Simulation summary

1. Cs₂Sc₂TiSe₆ in C2/m: r2SCAN+rVV10 average volume of cesium atoms by Bader partitioning 36.4 Å3, average volume of scandium atoms by Bader partitioning 10.7 Å3, average volume of titanium atoms by Bader partitioning 9.9 Å3, average volume of selenium atoms by Bader partitioning 34.6 Å3
2. Mg₃NiAl₃Si₂ in P6̄2m: r2SCAN meta-GGA average volume of magnesium atoms by Bader partitioning 6.0 Å3, average volume of nickel atoms by Bader partitioning 30.1 Å3, average volume of aluminum atoms by Bader partitioning 10.3 Å3, average volume of silicon atoms by Bader partitioning 34.4 Å3
3. Fe₃Ni₂Rh₂ in C2/m: r2SCAN meta-GGA average volume of iron atoms by Bader partitioning 10.9 Å3, average volume of nickel atoms by Bader partitioning 11.2 Å3, average volume of rhodium atoms by Bader partitioning 15.8 Å3
4. LaSbOTe₂ in P4/nmm: r2SCAN+rVV10 average volume of lanthanum atoms by Bader partitioning 20.3 Å3, average volume of antimony atoms by Bader partitioning 26.1 Å3, average volume of oxygen atoms by Bader partitioning 13.7 Å3, average volume of tellurium atoms by Bader partitioning 39.8 Å3
5. Sc6ZnGa3 in P21/m: r2SCAN meta-GGA average volume of scandium atoms by Bader partitioning 13.5 Å3, average volume of zinc atoms by Bader partitioning 29.1 Å3, average volume of gallium atoms by Bader partitioning 29.2 Å3
6. LaSn2Se4 in Cmcm: r2SCAN+rVV10 average volume of lanthanum atoms by Bader partitioning 22.7 Å3, average volume of tin atoms by Bader partitioning 21.0 Å3, average volume of selenium atoms by Bader partitioning 31.7 Å3
7. La₄BiAs₂Se in P2/m: r2SCAN+rVV10 average volume of lanthanum atoms by Bader partitioning 23.7 Å3, average volume of bismuth atoms by Bader partitioning 43.5 Å3, average volume of arsenic atoms by Bader partitioning 36.1 Å3, average volume of selenium atoms by Bader partitioning 35.9 Å3
8. La₃MnAl₃Si₂ in P6̄2m: r2SCAN meta-GGA average volume of lanthanum atoms by Bader partitioning 22.6 Å3, average volume of manganese atoms by Bader partitioning 20.6 Å3, average volume of aluminum atoms by Bader partitioning 18.3 Å3, average volume of silicon atoms by Bader partitioning 28.8 Å3
9. Ta₄Zn₃ in P6/mmm: r2SCAN meta-GGA average volume of tantalum atoms by Bader partitioning 17.1 Å3, average volume of zinc atoms by Bader partitioning 14.2 Å3
10. Sr₂Ag₄ZnGa₃ in P4̄m2: r2SCAN meta-GGA average volume of strontium atoms by Bader partitioning 19.8 Å3, average volume of silver atoms by Bader partitioning 24.5 Å3, average volume of zinc atoms by Bader partitioning 18.5 Å3, average volume of gallium atoms by Bader partitioning 20.7 Å3
11. ZnN₄H₈Te in P2₁: r2SCAN+rVV10 average volume of zinc atoms by Bader partitioning 14.5 Å3, average volume of nitrogen atoms by Bader partitioning 13.4 Å3, average volume of hydrogen atoms by Bader partitioning 3.8 Å3, average volume of tellurium atoms by Bader partitioning 46.3 Å3
12. Y2Ir4GaSi3 in P-4m2: r2SCAN meta-GGA average volume of yttrium atoms by Bader partitioning 14.4 Å3, average volume of iridium atoms by Bader partitioning 23.6 Å3, average volume of gallium atoms by Bader partitioning 12.4 Å3, average volume of silicon atoms by Bader partitioning 10.8 Å3
13. HfPd₁₂Sn₃ in P4/mmm: r2SCAN meta-GGA average volume of hafnium atoms by Bader partitioning 12.3 Å3, average volume of palladium atoms by Bader partitioning 16.4 Å3, average volume of tin atoms by Bader partitioning 15.6 Å3
14. Sr₃TcN₃ in R3̄: r2SCAN meta-GGA average volume of strontium atoms by Bader partitioning 19.6 Å3, average volume of technetium atoms by Bader partitioning 15.4 Å3, average volume of nitrogen atoms by Bader partitioning 17.7 Å3
15. CsBaUCl₆ in P3̄1c: r2SCAN+U average volume of cesium atoms by Bader partitioning 40.6 Å3, average volume of barium atoms by Bader partitioning 28.4 Å3, average volume of uranium atoms by Bader partitioning 22.0 Å3, average volume of chlorine atoms by Bader partitioning 37.9 Å3
16. BaAg₄S₃ in Cmcm: r2SCAN meta-GGA average volume of silver atoms by Bader partitioning 18.9 Å3, average volume of barium atoms by Bader partitioning 26.9 Å3, average volume of sulfur atoms by Bader partitioning 24.9 Å3
17. GeV₄Se₄S₄ in F4̄3m: r2SCAN meta-GGA average volume of germanium atoms by Bader partitioning 16.3 Å3, average volume of vanadium atoms by Bader partitioning 10.0 Å3, average volume of selenium atoms by Bader partitioning 26.6 Å3, average volume of sulfur atoms by Bader partitioning 22.8 Å3
18. Pu3Zn22 in I41/amd: r2SCAN meta-GGA average volume of plutonium atoms by Bader partitioning 22.1 Å3, average volume of zinc atoms by Bader partitioning 15.2 Å3
19. LaRhPtIn in P3̄m1: r2SCAN meta-GGA average volume of lanthanum atoms by Bader partitioning 20.9 Å3, average volume of rhodium atoms by Bader partitioning 21.2 Å3, average volume of platinum atoms by Bader partitioning 24.3 Å3, average volume of indium atoms by Bader partitioning 19.5 Å3
20. PtAuAl₂ in P4mm: r2SCAN meta-GGA average volume of platinum atoms by Bader partitioning 26.0 Å3, average volume of gold atoms by Bader partitioning 25.1 Å3, average volume of aluminum atoms by Bader partitioning 6.0 Å3
21. post-perovskite CaIrO₃: r2SCAN meta-GGA average volume of calcium atoms by Bader partitioning 10.7 Å3, average volume of iridium atoms by Bader partitioning 12.3 Å3, average volume of oxygen atoms by Bader partitioning 11.1 Å3
22. CaAg₃Au₂ in C2/m: r2SCAN meta-GGA average volume of calcium atoms by Bader partitioning 13.8 Å3, average volume of silver atoms by Bader partitioning 18.6 Å3, average volume of gold atoms by Bader partitioning 25.2 Å3
23. ScMgIr in I4mm: r2SCAN meta-GGA average volume of scandium atoms by Bader partitioning 12.0 Å3, average volume of magnesium atoms by Bader partitioning 8.3 Å3, average volume of iridium atoms by Bader partitioning 35.0 Å3
24. NaC₄N₃ in P1̄: r2SCAN meta-GGA average volume of sodium atoms by Bader partitioning 8.8 Å3, average volume of carbon atoms by Bader partitioning 10.2 Å3, average volume of nitrogen atoms by Bader partitioning 22.9 Å3
25. P₄S₃I₂ in I4̄2d: r2SCAN+rVV10 average volume of phosphorus atoms by Bader partitioning 20.2 Å3, average volume of sulfur atoms by Bader partitioning 28.0 Å3, average volume of iodine atoms by Bader partitioning 46.1 Å3
26. Y₆RhS₅ in C2/m: r2SCAN meta-GGA average volume of yttrium atoms by Bader partitioning 15.3 Å3, average volume of rhodium atoms by Bader partitioning 32.2 Å3, average volume of sulfur atoms by Bader partitioning 27.4 Å3
27. K₃CaF₆ in P2₁/c: r2SCAN meta-GGA average volume of potassium atoms by Bader partitioning 20.0 Å3, average volume of calcium atoms by Bader partitioning 11.8 Å3, average volume of fluorine atoms by Bader partitioning 18.6 Å3
28. V₄NiAuC₂ in P6̄m2: r2SCAN meta-GGA average volume of vanadium atoms by Bader partitioning 9.1 Å3, average volume of nickel atoms by Bader partitioning 15.6 Å3, average volume of gold atoms by Bader partitioning 20.1 Å3, average volume of carbon atoms by Bader partitioning 10.3 Å3
29. BiFeSe in Pbca: r2SCAN meta-GGA average volume of iron atoms by Bader partitioning 13.4 Å3, average volume of bismuth atoms by Bader partitioning 28.3 Å3, average volume of selenium atoms by Bader partitioning 25.8 Å3
30. BaMg₂Rh in Cmcm: r2SCAN meta-GGA average volume of barium atoms by Bader partitioning 31.1 Å3, average volume of magnesium atoms by Bader partitioning 13.8 Å3, average volume of rhodium atoms by Bader partitioning 46.8 Å3
31. Hf2Ta4Ge3C3 in C2/c: r2SCAN meta-GGA average volume of hafnium atoms by Bader partitioning 12.5 Å3, average volume of tantalum atoms by Bader partitioning 13.3 Å3, average volume of germanium atoms by Bader partitioning 20.3 Å3, average volume of carbon atoms by Bader partitioning 12.0 Å3
32. Fe₂CoPt₃ in Cmmm: r2SCAN meta-GGA average volume of iron atoms by Bader partitioning 10.0 Å3, average volume of cobalt atoms by Bader partitioning 10.2 Å3, average volume of platinum atoms by Bader partitioning 17.4 Å3